Calculated properties

When an In atom (neighbours O at 2.05, 2.10, 2.12, 2.13 and 2.19 Å; nearest metal Ga at 2.84 Å) in a-InGaZnO4 at a low density of 4.75 g/cm³ (defect-free, quenched sample 1) is calculated with r²SCAN ΔSCF (remark: not checked against measurements; a learned potential made the glass), the ΔEB(In 3d) with respect to the pristine-film In average is -0.05 eV.